* bare Cu(100), ordered monolayer of the sulfonic acid C18H38O3S (R-SO3H → RSO3* + ½ H2, R = octadecyl): BEEF-vdW on rev-vdW-DF2 geometries (remark: this kind of calculation missed its lab check) packing density with the lowest energy per molecule among 3.94, 4.51 and 5.26 4.51 molecules/nm²
* pristine (0001) face of the α polymorph of Al₂O₃, ordered monolayer of the carboxylic acid C9H18O2 (R-COOH → RCOO* + H*, R = octyl, H* on a surface anion): r²SCAN+rVV10 on rev-vdW-DF2 geometries (remark: this kind of calculation missed its lab check) packing density with the lowest energy per molecule among 2.56, 3.41 and 5.11 3.41 molecules/nm²
* bare monoclinic HfO2(-111), ordered monolayer of the thiol C12H10S (R-SH → RS* + H*, R = biphenyl-4-yl, H* on a surface anion): rev-vdW-DF2 (remark: this kind of calculation missed its lab check; at one density or more, protons moved, so the layer isn't quite the equation's product) most favorable packing density by energy per molecule (2.29 or 4.58) 2.29 molecules/nm²